## CH2CHCH2 adsorbed on Ir(211) precovered with 7.3 CO per nm², 1.09 nm² cell
optB88-vdW//rev-vdW-DF2 results
remark: the same calculation in rev-vdW-DF2 missed its lab check on clean surfaces; the layer rearranges into a higher form than its reference, and a lower one may exist; the layer has a lower arrangement that the search missed
E_f (vs. CH4(g), H2(g)): 1.57 eV
change in E_ads with respect to the pristine surface (positive = less strongly bound): 0.74 eV